Simulation summary

defect complex of an oxygen vacancy and an added nitrogen atom near the a-HfO2/a-InGa3Zn2O8 heterointerface, 0.2 Å into the amorphous HfO2 from interface 1 / HSE06 (remark: one site in one model; the glass itself may hold the carrier; includes a wider rearrangement of the stack; this method missed its lab check) / defect level (+5/+4) above EV of a-InGa3Zn2O8: 1.96 eV / defect level (+4/+3) above EV of a-InGa3Zn2O8: 2.47 eV